{"formula": "O at the asymmetric 35.4° grain boundary (1 -4 1)/(-11 -4 5) (Σ27) in bcc Mo", "case": "lowest arrangement found, 3.17 solute atoms per nm²", "xc": "PBEsol", "remark": "not checked against measurements; the solute changed the boundary's structure", "mean solute segregation energy relative to the most stable bulk Mo site (negative for binding) [eV]": -2.86}